formula  space group  system  method  result  observed
intermetallic TaFeAl$_2$  #156  -  r2SCAN meta-GGA  magnetic moment per atom 0.51 Bohr magnetons per atom  -
Mg$_3$IrO$_6$ (magnesium iridium oxide)  #148  -  r2SCAN meta-GGA  bulk modulus K 159 GPa  -
AgSc$_2$O$_6$P  #14  -  r2SCAN+rVV10  volume per atom 11.9 Å³ per atom  -
MgAl$_2$Se$_4$ (magnesium aluminum selenide)  #164  -  the RPA on a reaction (on r2SCAN's orbitals)  ΔE (RPA) for Se(s) loss 1.82 eV per Se atom  -
Nb$_3$MnZn$_2$C (niobium manganese zinc carbide)  #227  -  DFT (PBEsol)  bulk modulus K 189 GPa  -
TiIn$_2$MgNa$_4$Se$_2$S$_6$  #12  -  GW (G₀W₀@r2SCAN)  calculated energy band gap 2.05 eV  -
Y$_2$RuO$_6$ (yttrium ruthenium oxide)  #19  -  r2SCAN meta-GGA  heat of formation -2.59 eV/atom  -
intermetallic NiPd$_2$  #71  double counting: fixed, bands: pbesol, kelvin: 600  PBEsol+DMFT at 600 K with a fixed double counting, paramagnetic  E$_g$ (DMFT, paramagnetic) 0.0 eV; DMFT mass enhancement 2.00; DMFT electronic specific heat coefficient per formula unit 33.8 mJ/(mol K²); maximum persistent local moment μ$_{loc}$ (one Cartesian component, paramagnetic DMFT) 0.70 μ_B; maximum root-mean-square z component of the instantaneous local moment in DMFT 1.07 μ_B  -
Ga$_2$SnO$_3$ (gallium tin oxide)  #12  -  r2SCAN+rVV10  density 6.32 g/cm3; signed distance to the hull of all other phases (positive above) 57 meV atom⁻¹; cohesive energy per atom 4.75 eV/atom; electronic density of states at the Fermi level N(E$_F$) 0.08 per eV per atom  -
Ti$_4$Cd$_3$B$_6$ (titanium cadmium boride)  #187  -  r2SCAN meta-GGA  shear elastic modulus 107.3 GPa; Young modulus 260 GPa  -
InNbF8  I4/m  -  r2SCAN+rVV10  heat of formation -2.95 eV/atom  -
GeRu$_2$O$_7$  #20  -  r2SCAN+rVV10  heat of formation -1.32 eV/atom  -
VMn$_2$C (vanadium manganese carbide)  #62  (021) face  r2SCAN meta-GGA  WF 4.18 eV  -
MnCuAs  P4/nmm  -  r2SCAN meta-GGA  density 6.50 g/cm3; cohesive energy per atom 3.54 eV/atom  -
In2Si2O7  C2/m  -  r2SCAN meta-GGA  density 5.01 g/cm3; signed distance to the hull of all other phases (positive above) -22 meV atom⁻¹; cohesive energy per atom 5.60 eV/atom  density 5112 kg/m³
LaAgMgSe3  Cmcm  -  r2SCAN+rVV10  magnetic moment per atom 0.00 Bohr magnetons per atom  -
MgPtTe (magnesium platinum telluride)  #216  (100) face  r2SCAN+rVV10  WF 4.20 eV  -
FeSiO$_4$  #63  double counting: following, bands: pbesol, kelvin: 600  PBEsol+DMFT at 600 K  relative spectral weight of the magnetic ions at the poorer edge of that gap 49 %  -
Lu2NiO4  Fd-3m  -  r2SCAN+U  density 8.33 g/cm3; signed distance to the hull of all other phases (positive above) 239 meV atom⁻¹  -
CaFeScO4  P21/m  -  r2SCAN+U  maximum local magnetic moment 3.99 μ_B; energy by which FM order is favored over the best competing order -34 meV per magnetic atom  -
intermetallic FeOs  #187  -  r2SCAN meta-GGA  heat of formation 0.16 eV/atom  -
LiV$_3$O$_8$ (lithium trivanadate)  #11  -  r2SCAN+rVV10  heat of formation -2.55 eV/atom  -
Cr$_2$GeN  #63  (021) face  r2SCAN meta-GGA  WF 4.09 eV  -
Tl$_2$Sb$_4$S  #166  -  r2SCAN+rVV10  magnetic moment per atom 0.00 Bohr magnetons per atom  -
Ga$_3$SbTe$_3$  #160  -  r2SCAN+rVV10  volume per atom 30.1 Å³ per atom  -
Ga2Se  P21/c  -  r2SCAN+rVV10  heat of formation -0.40 eV/atom  -
VSiF$_7$  #71  -  r2SCAN+U+rVV10  density 2.56 g/cm3; signed distance to the hull of all other phases (positive above) 189 meV atom⁻¹  -
ZnHfMoO$_6$ (zinc hafnium molybdenum oxide)  #149  -  r2SCAN meta-GGA  volume per atom 11.3 Å³ per atom  -
IrZnGa  C2/c  start: HSE06  G₀W₀@HSE06 with spin-orbit coupling  G₀W₀ margin of the topological class 1.31 eV; E$_{inv}$ (G0W0, negative for inverted bands) 1.31 eV; persistent inversion energy in the single-shot GW approximation 1.31 eV  -
MoSi$_2$O$_7$  #194  -  r2SCAN+rVV10  volume per atom 15.4 Å³ per atom  -
Sr$_2$YBiSe$_5$ (strontium yttrium bismuth selenide)  #2  -  r2SCAN meta-GGA  density 5.11 g/cm3; signed distance to the hull of all other phases (positive above) 41 meV atom⁻¹; cohesive energy per atom 4.27 eV/atom  -
MgBaAsF  #129  -  diffusion Monte Carlo on cohesion (with LDA's fixed nodes, against r2SCAN+rVV10)  DMC correction to E$_{coh}$ -0.21 eV/atom  -